First-principles data

At the PBE+D3(BJ) level, the (010) surface plane of monoclinic AgCu2Sn in P21/m, monoclinic (8.7 Å thick) (remark: doubtful: it includes the strain energy of another functional's geometry) shows an E_surf of 1.25 J m-2.